DFT results

| Formula | System | Theory | Remark | Result |
|---|---|---|---|---|
| gaseous ZnCl2(NHMe2) | name: dichloro(dimethylamine)zinc | ωB97M-V//ωB97X-D3(BJ) | - | Zn 4s contribution to the orbital occupied by the extra electron at the optimized anion geometry 54 %; Cl 3p contribution to the orbital occupied by the extra electron at the optimized anion geometry 16 %; proportion of the added electron's orbital lying outside the occupied shells of the free atoms at the optimized anion geometry 22 %; RMS orbital radius of the additional electron in the relaxed negative ion 2.1 Å |
| gaseous ZnEt(CF3) | name: ethyl(trifluoromethyl)zinc | ωB97M-V//ωB97X-D3(BJ) | - | Zn 4s contribution to the orbital occupied by the extra electron at the optimized anion geometry 40 %; C 2p contribution to the orbital occupied by the extra electron at the optimized anion geometry 14 %; C 2s contribution to the orbital occupied by the extra electron at the optimized anion geometry 9 %; proportion of the added electron's orbital lying outside the occupied shells of the free atoms at the optimized anion geometry 33 %; RMS orbital radius of the additional electron in the relaxed negative ion 2.3 Å |
| gaseous Zn(iPr)2 | name: diisopropylzinc | ωB97M-V//ωB97X-D3(BJ) | the ion is at best metastable | Zn 4s contribution to the orbital occupied by the extra electron at the optimized anion geometry 31 %; C 2p contribution to the orbital occupied by the extra electron at the optimized anion geometry 15 %; C 2s contribution to the orbital occupied by the extra electron at the optimized anion geometry 7 %; proportion of the added electron's orbital lying outside the occupied shells of the free atoms at the optimized anion geometry 45 %; RMS orbital radius of the additional electron in the relaxed negative ion 2.8 Å |
| gaseous ZnCl(O2CH) | name: chloro(formato)zinc | ωB97M-V//ωB97X-D3(BJ) | - | Zn 4s contribution to the orbital occupied by the extra electron at the optimized anion geometry 57 %; Cl 3p contribution to the orbital occupied by the extra electron at the optimized anion geometry 11 %; O 2p contribution to the orbital occupied by the extra electron at the optimized anion geometry 8 %; proportion of the added electron's orbital lying outside the occupied shells of the free atoms at the optimized anion geometry 20 %; RMS orbital radius of the additional electron in the relaxed negative ion 2.0 Å |
| gaseous ZnMe(O2CH) | name: (formato)(methyl)zinc | ωB97M-V//ωB97X-D3(BJ) | - | Zn 4s contribution to the orbital occupied by the extra electron at the optimized anion geometry 47 %; C 2p contribution to the orbital occupied by the extra electron at the optimized anion geometry 13 %; C 2s contribution to the orbital occupied by the extra electron at the optimized anion geometry 4 %; O 2p contribution to the orbital occupied by the extra electron at the optimized anion geometry 4 %; proportion of the added electron's orbital lying outside the occupied shells of the free atoms at the optimized anion geometry 29 %; RMS orbital radius of the additional electron in the relaxed negative ion 2.3 Å |
| gaseous Zn(GeH3)Cl | name: chloro(germyl)zinc | ωB97M-V//ωB97X-D3(BJ) | - | Zn 4s contribution to the orbital occupied by the extra electron at the optimized anion geometry 44 %; Ge 4p contribution to the orbital occupied by the extra electron at the optimized anion geometry 14 %; Ge 4s contribution to the orbital occupied by the extra electron at the optimized anion geometry 9 %; Cl 3p contribution to the orbital occupied by the extra electron at the optimized anion geometry 6 %; H 1s contribution to the orbital occupied by the extra electron at the optimized anion geometry 4 %; proportion of the added electron's orbital lying outside the occupied shells of the free atoms at the optimized anion geometry 22 % |
| gaseous ZnMe(StBu) | name: (tert-butanethiolato)(methyl)zinc | ωB97M-V//ωB97X-D3(BJ) | - | Zn 4s contribution to the orbital occupied by the extra electron at the optimized anion geometry 40 %; C 2p contribution to the orbital occupied by the extra electron at the optimized anion geometry 10 %; S 3p contribution to the orbital occupied by the extra electron at the optimized anion geometry 6 %; C 2s contribution to the orbital occupied by the extra electron at the optimized anion geometry 5 %; proportion of the added electron's orbital lying outside the occupied shells of the free atoms at the optimized anion geometry 34 %; RMS orbital radius of the additional electron in the relaxed negative ion 2.5 Å |
| gaseous ZnH(SH) | name: hydrido(sulfanyl)zinc | ωB97M-V//ωB97X-D3(BJ) | - | Zn 4s contribution to the orbital occupied by the extra electron at the optimized anion geometry 38 %; H 1s contribution to the orbital occupied by the extra electron at the optimized anion geometry 17 %; S 3p contribution to the orbital occupied by the extra electron at the optimized anion geometry 10 %; proportion of the added electron's orbital lying outside the occupied shells of the free atoms at the optimized anion geometry 34 %; RMS orbital radius of the additional electron in the relaxed negative ion 2.3 Å |
| gaseous Zn(OtBu) | name: (tert-butoxo)zinc | ωB97M-V//ωB97X-D3(BJ) | - | Zn 4s contribution to the orbital occupied by the extra electron at the optimized anion geometry 66 %; O 2p contribution to the orbital occupied by the extra electron at the optimized anion geometry 18 %; proportion of the added electron's orbital lying outside the occupied shells of the free atoms at the optimized anion geometry 10 %; RMS orbital radius of the additional electron in the relaxed negative ion 2.1 Å |
| gaseous ZnEtCl | name: chloro(ethyl)zinc | ωB97M-V//ωB97X-D3(BJ) | - | Zn 4s contribution to the orbital occupied by the extra electron at the optimized anion geometry 45 %; C 2p contribution to the orbital occupied by the extra electron at the optimized anion geometry 14 %; Cl 3p contribution to the orbital occupied by the extra electron at the optimized anion geometry 6 %; C 2s contribution to the orbital occupied by the extra electron at the optimized anion geometry 5 %; proportion of the added electron's orbital lying outside the occupied shells of the free atoms at the optimized anion geometry 27 %; RMS orbital radius of the additional electron in the relaxed negative ion 2.3 Å |